Computed values

When GaLaGeO5 (Pbam, #55) (wavelength: 193, thickness: 1200, diameter: 40, bias: 3, gap: G0W0, bands: semilocal) is calculated with G0W0@r²SCAN, with r²SCAN's spin-orbit correction, the calculated energy gap of the photodiode's absorbing layer is 5.59 eV.

We ran r²SCAN on B2SbP (I-42d, #122) and found that its formation energy is -0.02 eV per atom.

When Ti3Nb2C3N2 (R-3m) (spin-orbit: if heavy) is calculated with linear response in r²SCAN, the electron-phonon coupling constant λ is 0.72.

We ran HSE06 on Y2CSe (R-3m, #166) and found that its volume is 20.1 Å3/atom.

We ran r²SCAN+rVV10 on rhombohedral diantimony triselenide and found that its density is 5.86 g/cc, its E_compound − E_competing phases is 16 meV per atom and its cohesive energy per atom is 2.99 eV per atom. When Sb2Se3 (Pnma) is measured, the cohesive energy is 2.82 eV per atom (heats of formation). When Sb2Se3 (orthorhombic, Pnma) is measured, the density is 5.81 g/cm³ (298 K).

When In3AuPd2Ti3Li2 (I4mm, #107) is calculated with HSEsol, the calculated E_gap is 0.00 eV.

We ran HSE06 on BeMg3S4 (I-42m, #121) (temperature: 300) and found that its maximum directional lattice thermal conductivity κ_lat at room temperature (BTE with HSE06 force constants) is 24.39 W/mK, its directionally averaged lattice thermal conductivity κL of the isotopically pure crystal at room temperature from the HSE06 phonon BTE is 24.50 W/mK, its fractional four-phonon scattering rate Γ4/Γ_tot of heat-carrying phonons at room temperature from the HSE06 Boltzmann transport equation (BTE) is 7.6 %, its Λ50 at room temperature (phonon BTE, HSE06) is 87.5 nm, its κ_lat (a axis, 300 K, HSE06 BTE) is 24.39 W/mK and its lattice thermal conductivity along the b axis at room temperature from the Boltzmann transport equation with HSE06 is 24.39 W/mK.

When Pt16Pd4As5Se11 (P1, #1) is calculated with r²SCAN, the Young's modulus is 123 GPa.